First-principles data

HSE06@PBE gives Y2TaNbO8 (space group C2) a theoretical largest energy gap near the Fermi level of 5.645 eV and a theoretical occupied-unoccupied gap of 5.645 eV.
GGA-PBEsol predicts that Al substituting for Si (AlSi) in SiCO4 (space group C222_1, #20) (1 in 4) has a theoretical largest energy gap near the Fermi level of 6.193 eV and a theoretical occupied-unoccupied gap of 0.000 eV.
LDA predicts that Sb on a lattice site (SbSi) in c-Si (1 in 32) has a theoretical largest energy gap near the Fermi level of 0.356 eV and a theoretical occupied-unoccupied gap of 0.000 eV. In experiments on undoped Si (diamond structure, Fd-3m), the band gap is 1.12 eV.
r2SCAN0 predicts that BiFe2AlO6 (space group R3) has a theoretical largest energy gap near the Fermi level of 3.938 eV, a theoretical occupied-unoccupied gap of 3.938 eV and a highest spin magnetic moment among all atomic sites of 4.029 μB.